First-principles data

Ca3Be3AsP3 (P63mc, #186) was studied in DFT (r2SCAN), where its density ρ equals 2.84 g/cm³, its atomisation energy per atom equals 3.96 eV atom⁻¹ and its Fermi-level density of states equals 0.18 per eV per atom.
Within r2SCAN+rVV10, Rb2AgTaS4 (Fddd) is found to have a density ρ of 4.21 g/cm³, an energy relative to competing phases of -10 meV/atom and an atomisation energy per atom of 4.39 eV atom⁻¹.
Within DD-r2SCANH with spin-orbit coupling, SbB2O4F (P31, #144) is found to have an E_g^dir − E_g (DD-r2SCANH) of 0.08 eV.
Within hybrid DFT (HSE06), Tl2ZrSe3 (P21/m, #11) is found to have a calculated band gap E_g of 0.8 eV.
Within r2SCAN+rVV10, MgIn2Po4 (Imma, #74) is found to have a density ρ of 7.29 g/cm³, an energy relative to competing phases of 87 meV/atom, an atomisation energy per atom of 2.74 eV atom⁻¹ and a Fermi-level density of states of 0.11 per eV per atom.
Cs5(O2)F5 (C2/m, #12) was studied in HSE06+D3, where its calculated minimum vertical gap between the valence and conduction bands equals 3.69 eV, its density ρ equals 4.11 g/cm³ and its energy relative to competing phases equals 61 meV/atom.
Within r2SCAN+D4, C6S8 (P-1, #2) is found to have a formation enthalpy of 0.4 eV atom⁻¹.
Within r2SCAN+U+rVV10, TiV2Cl6 (P-31c, #163) is found to have a calculated band gap E_g of 1.9 eV.